hexagonal Hf4AlC2Se (#187), +1.5% (0001) biaxial strain
functional: optB86b-vdW
near-Fermi-level density of states (DOS, window half-width ≈ 0.2 eV): 0.200 states/eV per atom

rhombohedral ZrOI2 (#160)
functional: rev-vdW-DF2
volume per atom: 24.1 Å^3/atom

monoclinic VZnCd2Al3 (#12)
functional: r²SCAN
volume per atom: 17.8 Å^3/atom

Rb2NaCoH6 (P-3m1), +1.2% shear strain between [0001] and [1-100]
functional: r²SCAN
computed smallest valence-to-conduction band gap at the same k-point: 2.437 eV

rhombohedral ordered Ga0.625Al0.375As (#160), R3m ordering, 25% unlike pairs
functional: r²SCAN
volume per atom: 22.8 Å^3/atom

monoclinic Ti6C3S2 (#12), -1% (100) biaxial strain
functional: PBEsol
volume per atom: 12.7 Å^3/atom

LiTlTiF6 (P312), +1.5% biaxial strain in the (0001) plane
functional: HSE06
volume per atom: 16.6 Å^3/atom

tetragonal LaMgBi2 (#139)
functional: v2-sregTM
remark: doubtful
near-Fermi-level density of states (DOS, window half-width ≈ 0.2 eV): 0.510 states/eV per atom